Simulation summary

Within r2SCAN, KTlO (C2/m) (+0.8% uniaxial strain along [100]) is found to have an electron effective mass m* of 0.41 m_e.
Within HISS, rhombohedral cesium hexafluorouranate(V) (CsUF<sub>6</sub>) (R-3) is found to have a bulk modulus of 8 GPa.